First-principles data

With PBEsol, we obtain for RbKTe (space group No. 129) (remark: without LO-TO splitting) a highest zone-center phonon frequency of 140 cm⁻¹.
With PBEsol, we obtain for Zr4C2TeSe (space group P-6m2) (remark: without LO-TO splitting) a highest zone-center phonon frequency of 548 cm⁻¹.
Calculations on La2Ni8SiGe (space group No. 71) with SevenNet-0 (machine-learned potential) yield a formation energy of -0.52 eV per atom.
Calculations on rock-salt SrO (space group Fm-3m) (-0.5% uniaxial strain along [110]) with HSE06 yield a computed band gap of 4.76 eV. When unstrained SrO (Fm-3m) is measured, the band gap is 5.8 eV.
Calculations on Ti2MoRu (space group No. 123) with HSE03+SOC yield a lowest optical phonon at the zone centre (negative if imaginary) of 155.4 cm⁻¹.
With r2SCAN, we obtain for MgLaNO (space group P4/mmm) a mean electron effective mass of 0.26 electron masses.
Calculations on rhombohedral GdOF with HSE06 yield a computed band gap of 6.21 eV.
Calculations on V6IrAl (space group No. 200) with PET-OMat-S (machine-learned potential) yield a volume of 13.7 Å³ per atom.
With PBEsol, we obtain for BaRh2O6 (space group No. 162) a formation energy of -1.27 eV per atom.
With rMGGAC, we obtain for CsLi2Sb (space group No. 166) a computed band gap of 1.55 eV.
With WC, we obtain for B4P3Sb (space group No. 38) (+0.75% uniaxial strain along [100]) a computed smallest direct gap of 0.594 eV.
Calculations on Mg2ZnO3 (space group No. 71) with r2SCAN yield a lowest optical phonon at the zone centre (negative if imaginary) of 162.3 cm⁻¹, a mean electronic relative permittivity of 3.509 and a long-wavelength refractive index (mean over directions) of 1.873.